Calculated properties

transition-state theory on optB88-vdW//r2SCAN+rVV10 run on OH-terminated amorphous SiO2 (4.1 OH nm⁻²), tricarbonyl(1,3-cyclohexadiene)ruthenium adsorbed on a full inhibitor layer of bis(dimethylamino)dimethylsilane (bound by SiMe2(NMe2)2 + H* → SiC4H12N* + C2H7N; 2.1 per nm²), less one molecule per cell,, 1.45 nm² cell (remark: not checked against measurements; one patch of a glass that a learned potential made; the reference layer relaxed to a lower form; the slab has a lower form; with estimated vibrations) finished: Arrhenius activation energy of molecular desorption (250 °C) = 0.82 eV, log10 of the rate constant of molecular desorption in s⁻¹ (150 °C) = 8.3, log10 of the rate constant of molecular desorption in s⁻¹ (250 °C) = 10.1, log10 of the rate constant of molecular desorption in s⁻¹ (350 °C) = 11.4
transition-state theory on rev-vdW-DF2//r2SCAN+rVV10 run on NH2/NH-terminated amorphous Si3N4 (4.3 NH2/nm², 4.3 NH/nm²), HfI4 adsorbed on a full inhibitor layer of acetylacetone (enol) (bound by Hacac + NH2* → C5H7O2* + NH3; 3.4 per nm²), 1.16 nm² cell (remark: not checked against measurements; one patch of a glass that a learned potential made; the slab has a lower form; with estimated vibrations) finished: Arrhenius activation energy of molecular desorption (250 °C) = 1.29 eV, log10 of the rate constant of molecular desorption in s⁻¹ (150 °C) = 4.4, log10 of the rate constant of molecular desorption in s⁻¹ (250 °C) = 7.3, log10 of the rate constant of molecular desorption in s⁻¹ (350 °C) = 9.3